Zn + Ba system (two neutral atoms in free space), most stable electronic state found, E = 0 for the dissociated atoms / scalar-relativistic CCSD(T) (remark: not checked against measurements) / interaction energy at a separation of 1.6 Å 18.29 eV / interaction energy at a separation of 1.8 Å 9.817 eV / interaction energy at a separation of 2 Å 5.668 eV / interaction energy at a separation of 2.2 Å 3.514 eV / interaction energy at a separation of 2.4 Å 2.252 eV / interaction energy at a separation of 2.6 Å 1.450 eV
an isolated pair of neutral F and Cr atoms, lowest electronic state found, relative to the separate atoms / scalar-relativistic PBE0 (remark: not checked against measurements) / interaction energy at a separation of 1.5 Å -3.282 eV
Mg + Pt system (two neutral atoms in free space), most stable electronic state found, E = 0 for the dissociated atoms / scalar-relativistic MP2 (remark: not checked against measurements; lacks spin-orbit coupling, which matters here; less sure, as one determinant describes the pair poorly) / interaction energy at a separation of 1.4 Å 17.55 eV / interaction energy at a separation of 2.2 Å -2.084 eV
Si + Ru system (two neutral atoms in free space), most stable electronic state found, E = 0 for the dissociated atoms / scalar-relativistic CCSD(T) (remark: not checked against measurements) / interaction energy at a separation of 0.2 Å 11122.6 eV / interaction energy at a separation of 0.25 Å 6811.9 eV / interaction energy at a separation of 0.3 Å 4467.5 eV / interaction energy at a separation of 0.35 Å 3106.9 eV / interaction energy at a separation of 0.4 Å 2223.3 eV / interaction energy at a separation of 0.45 Å 1590.0 eV
Ni + Ge system (two neutral atoms in free space), most stable electronic state found, E = 0 for the dissociated atoms / scalar-relativistic ωB97M-V (remark: not checked against measurements) / interaction energy at a separation of 1.2 Å 34.40 eV / interaction energy at a separation of 1.3 Å 20.45 eV / interaction energy at a separation of 1.4 Å 11.58 eV / interaction energy at a separation of 1.5 Å 6.033 eV / interaction energy at a separation of 1.6 Å 2.575 eV / interaction energy at a separation of 1.8 Å -0.755 eV
an isolated pair of neutral F and Y atoms, lowest electronic state found, relative to the separate atoms / scalar-relativistic ωB97M-V (remark: not checked against measurements) / interaction energy at a separation of 0.45 Å 980.8 eV / interaction energy at a separation of 0.5 Å 733.2 eV / interaction energy at a separation of 0.6 Å 423.0 eV / interaction energy at a separation of 0.7 Å 242.6 eV / interaction energy at a separation of 0.8 Å 139.3 eV / interaction energy at a separation of 0.9 Å 81.15 eV
N + O system (two neutral atoms in free space), most stable electronic state found, E = 0 for the dissociated atoms / scalar-relativistic CCSD(T) (remark: not checked against measurements) / interaction energy at a separation of 0.05 Å 11575.1 eV / interaction energy at a separation of 0.07 Å 7409.0 eV / interaction energy at a separation of 0.1 Å 4439.3 eV / interaction energy at a separation of 0.125 Å 3123.3 eV / interaction energy at a separation of 0.15 Å 2290.4 eV / interaction energy at a separation of 0.2 Å 1345.3 eV
Co + In system (two neutral atoms in free space), most stable electronic state found, E = 0 for the dissociated atoms / scalar-relativistic Hartree-Fock (remark: not checked against measurements) / interaction energy at a separation of 2.2 Å 1.636 eV
Si + Ag system (two neutral atoms in free space), most stable electronic state found, E = 0 for the dissociated atoms / scalar-relativistic MP2 (remark: not checked against measurements) / interaction energy at a separation of 2 Å -1.310 eV / interaction energy at a separation of 2.2 Å -1.834 eV
Mg + Cr system (two neutral atoms in free space), most stable electronic state found, E = 0 for the dissociated atoms / scalar-relativistic r2SCAN (remark: not checked against measurements) / interaction energy at a separation of 1 Å 64.13 eV / interaction energy at a separation of 1.1 Å 42.11 eV / interaction energy at a separation of 1.2 Å 27.92 eV / interaction energy at a separation of 1.3 Å 19.13 eV / interaction energy at a separation of 1.4 Å 13.36 eV / interaction energy at a separation of 1.5 Å 9.579 eV
Nb + Bi system (two neutral atoms in free space), most stable electronic state found, E = 0 for the dissociated atoms / scalar-relativistic r2SCAN (remark: not checked against measurements; lacks spin-orbit coupling, which matters here) / interaction energy at a separation of 1.1 Å 198.4 eV / interaction energy at a separation of 1.2 Å 133.6 eV / interaction energy at a separation of 1.3 Å 90.82 eV / interaction energy at a separation of 1.4 Å 61.72 eV / interaction energy at a separation of 1.5 Å 41.62 eV / interaction energy at a separation of 1.6 Å 27.35 eV
an isolated pair of neutral Be and N atoms, lowest electronic state found, relative to the separate atoms / scalar-relativistic CCSD(T) (remark: not checked against measurements) / interaction energy at a separation of 0.6 Å 55.05 eV / interaction energy at a separation of 0.7 Å 35.82 eV / interaction energy at a separation of 0.8 Å 21.74 eV / interaction energy at a separation of 0.9 Å 11.73 eV / interaction energy at a separation of 1 Å 5.682 eV / interaction energy at a separation of 1.1 Å 2.257 eV
Ru + Lu system (two neutral atoms in free space), most stable electronic state found, E = 0 for the dissociated atoms / scalar-relativistic ωB97M-V (remark: not checked against measurements) / interaction energy at a separation of 0.35 Å 10418.1 eV / interaction energy at a separation of 0.4 Å 7118.4 eV / interaction energy at a separation of 0.45 Å 4972.9 eV / interaction energy at a separation of 0.5 Å 3483.7 eV / interaction energy at a separation of 0.6 Å 1825.1 eV / interaction energy at a separation of 0.7 Å 1029.8 eV
W + Hg system (two neutral atoms in free space), most stable electronic state found, E = 0 for the dissociated atoms / scalar-relativistic PBE0 (remark: not checked against measurements) / interaction energy at a separation of 1 Å 327.8 eV / interaction energy at a separation of 1.1 Å 206.7 eV
Kr + Nb system (two neutral atoms in free space), most stable electronic state found, E = 0 for the dissociated atoms / scalar-relativistic CCSD(T) (remark: not checked against measurements) / interaction energy at a separation of 0.4 Å 4325.0 eV / interaction energy at a separation of 0.45 Å 3160.4 eV / interaction energy at a separation of 0.5 Å 2273.8 eV / interaction energy at a separation of 0.6 Å 1224.3 eV / interaction energy at a separation of 0.7 Å 722.8 eV / interaction energy at a separation of 0.8 Å 456.3 eV
Ne + V system (two neutral atoms in free space), most stable electronic state found, E = 0 for the dissociated atoms / scalar-relativistic MP2 (remark: not checked against measurements) / interaction energy at a separation of 2.6 Å 0.108 eV